Calculated properties

r²SCAN predicts that the neutral In vacancy (site 2 of 6) in In8P7As (Amm2, No. 38) (32-atom supercell, referenced to the pure elements) has a defect formation energy of 4.74 eV.
rVV10 gives a neutral O vacancy in MnPd2O6 (P-31m) (27-atom cell, from the pure elements) a defect formation energy of 1.96 eV.
PET-OMAD-S (machine-learned potential) predicts that neutral Pt on the Au site in Sr3Pt7Au2 (C2/m, No. 12) (36-atom supercell, referenced to the pure elements) has a defect formation energy of -0.03 eV.
mBEEF gives neutral Si on the Sn site (site 1 of 3) in Sn3Si5 (Pmm2, No. 25) (supercell size: 32 atoms, chemical potential limit: Si-rich) (remark: doubtful: it includes the strain energy of another functional's geometry) a defect formation energy of 0.31 eV.
r2SCAN+D3(BJ) predicts that a neutral Ta interstitial in Ba3TaSn2O9 (P4/mmm, No. 123) (30-atom supercell, referenced to the pure elements) has a defect formation energy of 5.26 eV.
SevenNet-0+D3(BJ) (machine-learned potential) predicts that the neutral O vacancy (site 2 of 8) in Sr3CaSn4O12 (Pm, No. 6) (40-atom supercell, referenced to the pure elements) has a defect formation energy of 4.71 eV.
r²SCAN gives neutral P on the Ga site (site 3 of 8) in Ga8P5As3 (P3m1, No. 156) (48-atom supercell, referenced to the pure elements) a defect formation energy of 2.89 eV.
MACE-MPA-0 (machine-learned potential) gives the neutral Si vacancy (site 1 of 2) in SnGe3Si (Imm2, No. 44) (30-atom supercell, referenced to the pure elements) a defect formation energy of 2.14 eV.
HSE06+D3(BJ) gives the neutral Ti vacancy in TiPtTe4 (P-3m1, No. 164) (24-atom supercell, referenced to the pure elements) (remark: doubtful: it includes the strain energy of another functional's geometry) a defect formation energy of 3.88 eV.
HSE06 predicts that the neutral S vacancy (next to 1 Cd, 2 Mg and 1 Zn) in MgCdZnS3 (Cm, No. 8) (36-atom supercell, referenced to the pure elements) (remark: doubtful: it includes the strain energy of another functional's geometry) has a defect formation energy of 3.71 eV.
HSE06 predicts that neutral Hf on the Ti site (next to 3 C and 3 N) in HfTi3C2N2 (R-3m, No. 166) (32-atom supercell, referenced to the pure elements) (remark: doubtful: it includes the strain energy of another functional's geometry) has a defect formation energy of 0.14 eV.
HSE06 predicts that the neutral Sn vacancy (site 1 of 2) in CaSn2Bi2 (Cmcm, No. 63) (30-atom supercell, referenced to the pure elements) (remark: doubtful: it includes the strain energy of another functional's geometry) has a defect formation energy of 0.47 eV.
HSE06 gives neutral Au on the Sc site in MgScAu2Si2 (P-6m2, No. 187) (24-atom supercell, referenced to the pure elements) (remark: doubtful: it includes the strain energy of another functional's geometry) a defect formation energy of 3.44 eV.
LDA gives the neutral Al vacancy (next to 3 Al, 4 Pt and 3 Ru) in Ru3Pt4NiAl4 (Cm, No. 8) (36-atom supercell, referenced to the pure elements) (remark: doubtful: it includes the strain energy of another functional's geometry) a defect formation energy of 1.97 eV.
PBEsol gives the neutral P vacancy (next to 1 Co, 2 Fe and 1 P) in FeCoP4 (P2/m, No. 10) (24-atom supercell, referenced to the pure elements) a defect formation energy of 3.27 eV.
PBEsol gives a neutral Zr vacancy (site 2 of 2) in Hf2Zr2MoC5 (R3m) (30-atom cell, from the pure elements) a defect formation energy of 9.40 eV.